{"formula": "amorphous Si71Mg29 oxynitride with 66% N", "xc": "r²SCAN+rVV10", "remark": "a learned potential made the glass", "mean Born charge (Mg) [e]": 2.11, "mean Born charge (N) [e]": -2.33, "mean Born charge (O) [e]": -1.98, "mean Born charge (Si) [e]": 3.15}
{"formula": "a-Ge33Te31Se36", "xc": "r²SCAN", "remark": "a learned potential made the glass", "static dielectric constant": 13.966}